DFT results

[rev-vdW-DF2] the reaction CH3CH2CH2* → CH3CH2CH* + H* on Ir(100): C-H distance in the transition state (breaking bond) = 1.53 Å, magnitude of the transition state's imaginary frequency (rigid slab) = 678 cm-1, net Bader charge on the adsorbate in the transition state = -0.07 e, zero-point correction to the forward barrier = -0.10 eV